Computed values

At the PBEsol + SOC level, dihafnium nitride (space group P-3m1) shows a superconducting energy gap of 0.49 meV, a superconducting gap spread of 56 %, a London penetration depth λ_L of 60 nm, a coherence length of 87 nm, a phonon-enhanced Sommerfeld coefficient of 10 mJ/(K² mol of formula units) and a N_↑(E_F) + N_↓(E_F) of 0.91 per eV per atom. At the PBEsol + SOC level, PdTeI (space group P4_2/mmc) shows a superconducting energy gap of 0.062 meV, a London penetration depth λ_L of 63 nm, a coherence length of 1600 nm, a phonon-enhanced Sommerfeld coefficient of 3.5 mJ/(K² mol of formula units), a N_↑(E_F) + N_↓(E_F) of 0.34 per eV per atom and a Drude plasma energy of 3.8 eV. According to PBEsol + SOC, ThPd2Ge2 (space group I4/mmm) has a superconducting energy gap of 0.10 meV, a London penetration depth λ_L of 49 nm, a coherence length of 850 nm, a phonon-enhanced Sommerfeld coefficient of 7.9 mJ/(K² mol of formula units), a N_↑(E_F) + N_↓(E_F) of 0.45 per eV per atom and a Drude plasma energy of 4.9 eV. According to PBEsol + SOC, TaW (space group Fd-3m) has a superconducting energy gap of 0.017 meV, a London penetration depth λ_L of 29 nm, a coherence length of 6100 nm, a phonon-enhanced Sommerfeld coefficient of 5.1 mJ/(K² mol of formula units), a N_↑(E_F) + N_↓(E_F) of 0.80 per eV per atom and a Drude plasma energy of 7.8 eV. According to r²SCAN, Sr2Pd2Al (space group Fdd2) has a superconducting energy gap of 0.052 meV, a London penetration depth λ_L of 96 nm, a coherence length of 840 nm, a phonon-enhanced Sommerfeld coefficient of 11 mJ/(K² mol of formula units), a N_↑(E_F) + N_↓(E_F) of 0.63 per eV per atom and a Drude plasma energy of 2.4 eV. According to PBEsol + SOC, Ba2Sb (space group I4/mmm) has a superconducting energy gap of 0.39 meV, a superconducting gap spread of 150 %, a London penetration depth λ_L of 120 nm, a coherence length of 92 nm, a phonon-enhanced Sommerfeld coefficient of 9.9 mJ/(K² mol of formula units) and a N_↑(E_F) + N_↓(E_F) of 0.79 per eV per atom. At the r²SCAN level, Sc6InS4 (space group Cmcm) shows a superconducting energy gap of 0.029 meV, a London penetration depth λ_L of 110 nm, a coherence length of 1400 nm, a phonon-enhanced Sommerfeld coefficient of 18 mJ/(K² mol of formula units), a N_↑(E_F) + N_↓(E_F) of 0.51 per eV per atom and a Drude plasma energy of 2.2 eV. At the r²SCAN level, Y2Pt2In (space group P4/mbm) shows a superconducting energy gap of 0.17 meV, a superconducting gap spread of 58 %, a London penetration depth λ_L of 56 nm, a coherence length of 400 nm, a phonon-enhanced Sommerfeld coefficient of 11 mJ/(K² mol of formula units) and a N_↑(E_F) + N_↓(E_F) of 0.59 per eV per atom.